PBE gives a substitutional arsenic impurity at the selenium site in ordered CdS0.5Se0.5 [P3m1] (1 in 9) (remark: doubtful: it includes the strain energy of another functional's geometry) a substitution energy of 2.09 eV.
SCAN gives the neutral sulfur self-interstitial in ordered Zr0.5Ti0.5S2 [P21/m] (24-atom cell) a calculated widest DOS gap near the Fermi level EF of 0.673 eV and a calculated highest occupied to lowest unoccupied eigenvalue gap of 0.673 eV.
PBE+D3(BJ) gives a neutral O vacancy (site 6 of 6) in Mg2CdZn3O6 [Cm] (24-atom cell, from the pure elements) (remark: doubtful: it includes the strain energy of another functional's geometry) a formation energy E_f of 4.49 eV.
r²SCAN predicts that the (001) surface of CoNiAl2 [P21] (9.1 Å film) has a surface energy of 2.71 J/m2.
r²SCAN gives a sheet of Mo2S3Se [Cm] (2 layers) (remark: doubtful) an EA of 4.08 eV.
PBE+D3(BJ) gives a substitutional arsenic impurity at the selenium site (site 1 of 3) in HfZrSSe3 [P3m1] (1 in 12) a calculated highest occupied to lowest unoccupied eigenvalue gap of 0.000 eV.
PBEsol gives BaSrTiPbO6 [Cm] an excess enthalpy over a mechanical mixture of Imm2 BaSrPb2O6 and Imm2 BaSrTi2O6 of 21.34 meV atom⁻¹.
PBEsol predicts that Fe3Co5 [Amm2] has an E_f of 0.08 eV/atom.
PBEsol predicts that a substitutional niobium impurity at the molybdenum site in MoSiC2 [P-4m2] (1 in 8) has a substitution energy of -0.73 eV.
r²SCAN gives the (0 1 0) orthorhombic PtSi surface [Pnma] (3.6 Å film) a density of states within about 0.2 eV of the Fermi energy of 0.575 states/eV per atom.
PET-OMAD-S (machine-learned potential) gives RuCuAl2 [P4/mmm] a G_Hill of 85.78 GPa, a Young's modulus E in the Hill approximation of 218.2 GPa, a C11 of 240.5 GPa, a C12 of 125.3 GPa, a C13 of 111.2 GPa and a C33 of 259.2 GPa.
r²SCAN+D3(BJ) predicts that the (11-20) LiAlPI surface [R3m] (6.3 Å film) (remark: doubtful: the cells may differ in a second way, such as a distortion that only some of them made, so their differences needn't come from the stated change) has an EA of 3.31 eV.